First-principles data

When a defect pair of Li substituting for Ga and P substituting for N in GaN (charge -1, spin 1/2, about C3v symmetry, nucleus: P with 3 Ga at 2.24 Å and 1 Li at 2.37 Å, part of the defect and with the most spin) is calculated with HSE06, the net spin on the atom (in its Voronoi cell) is 0.517 electrons, the net s spin on the atom (in its PAW sphere) is 0.033 electrons, the net p spin on the atom (in its PAW sphere) is 0.308 electrons and the net d spin on the atom (in its PAW sphere) is -0.002 electrons. We ran PBEsol on HSE06 geometries on a defect pair of substitutional Al and substitutional Se in Si (charge 0, spin 1/2, about C3v symmetry, nucleus: Si with 4 Si at 2.35 to 2.36 Å, 5.81 Å from the atom with the most spin, mean of 6 alike) (remark: probably depends on the cell's size) and found that its net spin on the atom (in its Voronoi cell) is 0.008 electrons. We ran r2SCAN on HSE06 geometries on Si on Hf's site next to interstitial O in HfO2 (Pca21) (charge -1, spin 1/2, about C1 symmetry, nucleus: Si with 6 O at 1.75 to 2.00 Å, part of the defect, 1.76 Å from the atom with the most spin) (remark: this charge is never the stable one; the electron may be partly the host's own) and found that its net spin on the atom (in its Voronoi cell) is -0.003 electrons. When a defect pair of S substituting for O and an O vacancy in low quartz (SiO2) (charge -1, spin 1/2, about C1 symmetry, nucleus: Si with 3 O at 1.62 to 1.63 Å and 1 S at 2.07 Å, 3.59 Å from the atom with the most spin) is calculated with PBEsol on HSE06 geometries (remark: a lower, rearranged state exists), the net spin on the atom (in its Voronoi cell) is 0.011 electrons. We ran PBEsol on HSE06 geometries on a defect pair of Mg substituting for Si and Sc substituting for Si in 4H-SiC (4H polytype, charge 0, spin 3/2, on the hexagonal site of Si and the quasi-cubic site of Si, about Cs symmetry, nucleus: Si with 4 C at 1.82 to 1.88 Å, 3.95 Å from the atom with the most spin, mean of 2 alike) (remark: the ground state is unsure) and found that its net spin on the atom (in its Voronoi cell) is 0.011 electrons. We ran r2SCAN on HSE06 geometries on Mg on Zr's site next to Nb on Zr's site in monoclinic ZrO2 (P21/c) (charge -2, spin 1/2, about C1 symmetry, nucleus: Zr with 7 O at 2.06 to 2.28 Å, 3.44 Å from the atom with the most spin) and found that its net spin on the atom (in its Voronoi cell) is 0.011 electrons. We ran DD-PBE0 on HSE06 geometries on Si substituting for Y in cubic Y2O3 (charge 0, spin 1/2, on the Y site with 6 O at a mean 2.28 Å, about C1 symmetry, nucleus: Y with 6 O at 2.22 to 2.75 Å, 3.9 Å from the atom with the most spin) (remark: this charge is never the stable one) and found that its net spin on the atom (in its Voronoi cell) is 0.216 electrons. We ran HSE06 on Ag substituting for Si in beta-Si3N4 (P6_3/m) (charge 0, spin 3/2, about Cs symmetry, nucleus: Si with 4 N at 1.71 to 1.74 Å, 4.13 Å from the atom with the most spin, mean of 2 alike) and found that its net spin on the atom (in its Voronoi cell) is 0.006 electrons, its net s spin on the atom (in its PAW sphere) is -0.002 electrons, its net p spin on the atom (in its PAW sphere) is -0.002 electrons and its net d spin on the atom (in its PAW sphere) is 0.007 electrons. We ran PBEsol on HSE06 geometries on W on Hf's site next to interstitial H in HfZrO4 (Pc) (polar orthorhombic phase, Hf and Zr in alternate (001) planes, charge +1, spin 1, about C1 symmetry, nucleus: Zr with 7 O at 2.03 to 2.27 Å, 3.37 Å from the atom with the most spin) and found that its net spin on the atom (in its Voronoi cell) is 0.011 electrons. When a defect pair of F substituting for O and Zn substituting for Sn in rutile SnO2 (charge 0, spin 1/2, about Cs symmetry, nucleus: Sn with 6 O at 2.01 to 2.14 Å, 2.14 Å from the atom with the most spin) is calculated with r2SCAN on HSE06 geometries, the net spin on the atom (in its Voronoi cell) is -0.007 electrons. We ran DD-PBE0 on HSE06 geometries on Fe on Ge's site in diamond-cubic Ge (Fd-3m) (at the measured lattice, charge -2, spin 2, about D2d symmetry, nucleus: Ge with 4 Ge at 2.43 to 2.45 Å, 6.17 Å from the atom with the most spin, mean of 4 alike) and found that its net spin on the atom (in its Voronoi cell) is 0.010 electrons. We ran r2SCAN on HSE06 geometries on Ag substituting for Ti in tetragonal SrTiO3 (I4/mcm) (charge -1, spin 1, about C1 symmetry, nucleus: Ti with 6 O at 1.84 to 2.06 Å, 3.9 Å from the atom with the most spin, mean of 3 alike) (remark: some of the distortion may be the host's own) and found that its net spin on the atom (in its Voronoi cell) is 0.022 electrons.